Simulation summary

r²SCAN run on Co2Si-type SnPd2, (101) slab, top layer Pd, then Sn and 2 Pd finished: outer atoms move out from slab middle (Pd) = -0.26 Å